Simulation summary

Formula	System	Theory	Remark	Result
freestanding WSe2 monolayer with adsorbed PH3	coverage 0.66 per nm², intact	rev-vdW-DF2//r2SCAN+rVV10	not checked against measurements	binding energy to the surface (negative if bound) -0.18 eV
InMe3 adsorbed on α-quartz SiO2(0001) with 9.7 geminal silanols per nm²	coverage 0.70 per nm², intact	CCSD(T)-corrected RPA+rSE//r2SCAN+rVV10	not checked against measurements; the cluster correction is less sure than usual	binding energy to the surface (negative if bound) -0.63 eV
freestanding MoS2 monolayer with adsorbed BCl3	coverage 0.72 per nm², intact	RPA+rSE@PBEsol//r2SCAN+rVV10	not checked against measurements	binding energy to the surface (negative if bound) -0.35 eV
Ta(NtBu)(NEt2)3 adsorbed on TiN(111), with a full layer of O in the places of the next N	coverage 0.68 per nm², intact	rev-vdW-DF2	not checked against measurements; an idealized termination; a bond of the surface opens	binding energy to the surface (negative if bound) -1.82 eV
SiH3(NiPr2) on amorphous Si3N4 bearing NH2 and NH at 4.3 and 4.3 per nm², respectively	coverage 0.86 per nm², intact	ωB97M-V//r2SCAN+rVV10	not checked against measurements; one small patch, and a learned potential made the glass; the surface is metastable, as it has a lower form	binding energy to the surface (negative if bound) -0.78 eV
CH3OH adsorbed on Mo(110) already carrying 6.2 Br adatoms per square nanometre	1.12 nm² cell	optB88-vdW//rev-vdW-DF2	the same calculation in rev-vdW-DF2 missed its lab check on clean surfaces	ΔE_ads (negative for stable adsorption) -0.90 eV; change in adsorption energy relative to the clean surface (positive = weaker binding) -0.03 eV
tricarbonyl(1,3-cyclohexadiene)ruthenium adsorbed on bare RuO2(110)	coverage 0.85 per nm², intact	vdW-DF2	the same calculation in r2SCAN+rVV10 missed its lab check; partly dissociated, with a bond stretched by over 18%	binding energy to the surface (negative if bound) -1.42 eV
AlH2Cl adsorbate on the aluminum-terminated (001) face of θ-CuAl2	-	optB88-vdW//rev-vdW-DF2	the same calculation in rev-vdW-DF2 missed its lab check	ΔE_ads (negative for stable adsorption) -1.73 eV; formation energy w.r.t. Al(s) + HCl(g) + H2(g) -2.13 eV
SiMe2Cl2 adsorbed on Si(100)-(2×1), with one OH and one H on each dimer, and every OH on the same side of the row	coverage 0.85 per nm², intact	rev-vdW-DF2//r2SCAN+rVV10	not checked against measurements	binding energy to the surface (negative if bound) -0.43 eV
OH adsorbed on GaN(0001), with OH on three in four of the top Ga atoms and H2O on the rest	coverage 0.95 per nm², intact	r2SCAN+rVV10	not checked against measurements; a self-trapped state could be lower; the gap nearly closes, so it's sensitive to the cell and method; the slab has an unscreened polarization field; the surface is metastable, as it has a lower form; at best metastable, as a reacted form is lower in r2SCAN+rVV10; a bond of the surface opens	binding energy to the surface (negative if bound) -0.68 eV
cyclo[CH(SiCl3)CHCHCHCH] adsorbed on Ni/Si-terminated NiSi(010) (axes b < a < c)	-	rev-vdW-DF2	this method missed its lab check	ΔE_ads (negative for stable adsorption) -2.29 eV; reaction energy of formation from gaseous HCl, SiH4, CH4 and H2 1.14 eV
MoO2Cl2 adsorbed on bare Ru(0001)	coverage 0.99 per nm², intact	rev-vdW-DF2	the same calculation in r2SCAN+rVV10 missed its lab check; partly dissociated, with a bond stretched by over 18%; at best metastable, as a reacted form is lower in r2SCAN+rVV10	binding energy to the surface (negative if bound) -3.21 eV